{"compound": "CaLiBi", "space_group": "P63/mmc", "method": "rev-vdW-DF2", "cell volume per atom [Å3/atom]": 26.5}
{"compound": "TaNb₂MoS₈", "space_group": "P6̄m2", "system": "+3% strain applied along the [11̄00] axis", "method": "rev-vdW-DF2", "cell volume per atom [Å3/atom]": 19.3}